DFT results

ordered Rb0.25K0.5Li0.25I (No. 63)
functional: r2SCAN+rVV10
NN Li–I separation: 2.73 angstrom
NN K–I separation: 3.38 angstrom
NN Rb–I separation: 3.74 angstrom